## the gas-phase ion-pair formation e⁻ + Ta(CH2SiMe3)Cl4 → Ta(CH2SiMe3)Cl3⁺ + Cl⁻ + e⁻
ωB97M-V//ωB97X-D3(BJ) results
remark: not checked against measurements
thermodynamic threshold energy at 0 K: 6.75 eV

## gas-phase dissociative ionization e⁻ + PdMe2(PMe3) → PdMe2 + PMe3⁺ + 2 e⁻
B2GP-PLYP-D3(BJ)//ωB97X-D3(BJ) results
remark: not checked against measurements
thermodynamic threshold energy at 0 K: 9.10 eV

## the gas-phase dissociative electron attachment e⁻ + LaH(iPr)2 → La(iPr)2 + H⁻
ωB97M-V//ωB97X-D3(BJ) results
remark: not checked against measurements
thermodynamic threshold energy at 0 K: 2.33 eV

## gas-phase dissociative electron attachment e⁻ + P(NEt2)2(OH) → P(NEt2)2 + OH⁻
PBE0-D3(BJ)//ωB97X-D3(BJ) results
remark: not checked against measurements
thermodynamic threshold energy at 0 K: 2.39 eV

## gas-phase dissociative electron attachment e⁻ + Co(NH2)(cod) → Co(NH2)⁻ + cod, cod: 1,5-cyclooctadiene
ωB97M-V//ωB97X-D3(BJ) results
remark: not checked against measurements
thermodynamic threshold energy at 0 K: 1.00 eV

## gas-phase dissociative ionization e⁻ + Hf(OMe)4 → Hf(OMe)3 + OCH3⁺ (rearranged) + 2 e⁻
CCSD(T)//ωB97X-D3(BJ) results
remark: not checked against measurements
thermodynamic threshold energy at 0 K: 12.30 eV

## gas-phase dissociative ionization e⁻ + PMe2(OiPr) → PMe(OiPr) + CH3⁺ + 2 e⁻
PBE0-D3(BJ)//ωB97X-D3(BJ) results
remark: not checked against measurements
thermodynamic threshold energy at 0 K: 12.91 eV

## gas-phase dissociative ionization e⁻ + La(NH2)(NMe2)2 → La(NH2)(NMe2)⁺ + NMe2 + 2 e⁻
PBE0-D3(BJ)//ωB97X-D3(BJ) results
remark: not checked against measurements
thermodynamic threshold energy at 0 K: 8.04 eV

## free-molecule process TiCl₄(thf) + e⁻ → TiCl₃(thf)⁺ + Cl⁻ + e⁻, thf: tetrahydrofuran
r²SCAN-D4//ωB97X-D3(BJ) results
remark: not checked against measurements
thermodynamic threshold energy at 0 K: 6.51 eV

## the gas-phase dissociative electron attachment e⁻ + V(NtBu)H3 → V(NtBu)H2 + H⁻
ωB97M-V//ωB97X-D3(BJ) results
remark: not checked against measurements; unsure, as CCSD(T) disagrees; the double hybrid and the other functionals disagree
thermodynamic threshold energy at 0 K: 1.45 eV

## gas-phase dissociative electron attachment e⁻ + Sc(OH)(OiPr)2 → Sc(OiPr)2 + OH⁻
ωB97M-V//ωB97X-D3(BJ) results
remark: not checked against measurements
thermodynamic threshold energy at 0 K: 3.69 eV

## gas-phase ion-pair formation e⁻ + W(CO)5(py) → W(CO)4(py)⁻ + CO⁺ + e⁻, py: pyridine
ωB97M-V//ωB97X-D3(BJ) results
remark: not checked against measurements
thermodynamic threshold energy at 0 K: 14.42 eV